crystal	space group	theory	ΔE_mix vs. Imm2 Ga4AlSb5 and Imm2 Ga4AlAs5 [meV atom⁻¹]
orthorhombic Ga4AlSb3As2	Imm2, orthorhombic	optB88-vdW	17.39